Calculated properties

According to DFT (r2SCAN), La$_6$FeAu$_2$ (P2$_1$/c, No. 14) has a D(E$_F$) with spin-orbit interaction of 1.02 per eV per atom. At the DFT (r2SCAN) level, Ni$_2$RuPtAl$_4$ (R$\bar{3}$m, No. 166) shows a D(E$_F$) with spin-orbit interaction of 0.66 per eV per atom and a cohesive energy including spin-orbit coupling of 5.11 eV/atom. At the DFT (r2SCAN) level, Y$_2$ScAuN (P4/mmm, No. 123) shows a D(E$_F$) with spin-orbit interaction of 0.48 per eV per atom. At the r2SCAN+rVV10 level, Mg$_3$GaBi$_2$ (C2/m, No. 12) shows a D(E$_F$) with spin-orbit interaction of 0.29 per eV per atom. At the DFT (r2SCAN) level, Ca$_5$Pt$_2$Sn$_5$ (C2/m, No. 12) shows a D(E$_F$) with spin-orbit interaction of 0.52 per eV per atom. According to DFT (r2SCAN), YW$_3$B$_4$ (Pmm2, No. 25) has a D(E$_F$) with spin-orbit interaction of 0.32 per eV per atom and a cohesive energy including spin-orbit coupling of 6.83 eV/atom. According to DFT (r2SCAN), Ta$_7$Cr$_6$ (R$\bar{3}$m, No. 166) has a D(E$_F$) with spin-orbit interaction of 0.86 per eV per atom and a cohesive energy including spin-orbit coupling of 5.58 eV/atom. According to DFT (r2SCAN), PrCuPb (P63/mmc) has a D(E$_F$) with spin-orbit interaction of 0.25 per eV per atom.